Simulation summary

Crystal; Symmetry; System; Theory; Remark; Result
GeSi2N4; R3m; Sb substituting for Ge (4-fold site), 1 in 4; LAK; doubtful: it includes the strain energy of another functional's geometry; energy of substitution 4.49 eV
W2MoSi6 (001); C222, No. 21; 13.2 Å film; r²SCAN; -; WF 4.20 eV